| crystal | space group | theory | result |
|---|---|---|---|
| ZnCd₃Ta₂N₆ | C2/m, #12 | GGA-PBEsol | average distance from Cd to its 6 nearest neighbors 2.428 angstrom; average distance from Zn to its 6 nearest neighbors 2.388 angstrom |
| MgCdZn₄O₆ | Cmmm, #65 | r²SCAN | average distance from Cd to its 6 nearest neighbors 2.228 angstrom |
| Sn₄Cd₅PbSe₂Te₈ | Amm2, #38 | r²SCAN | average distance from Cd to its 6 nearest neighbors 3.086 angstrom |